Simulation summary

Sc2GaZr3N6 [C2/m] / vdW-DF3-opt2 / density of states within about 0.4 eV of the Fermi level: 0.255 states/eV per atom / energy of mixing from ScZrN2 and GaZrN2 in the P4/mmm structure: 24.49 meV/atom